Simulation summary

Within r2SCAN meta-GGA, a Zn atom (bonded to 4 O at 1.92 to 2.06 Å) in amorphous InGaZnO4 generated with a cooling rate of 3 K/ps (defect-free, quenched sample 5) (remark: such values missed their lab check; a learned potential made the glass) is found to have a QCC C_Q for Zn-67 of 24.7 MHz and an electric-field-gradient (EFG) asymmetry η of 0.35.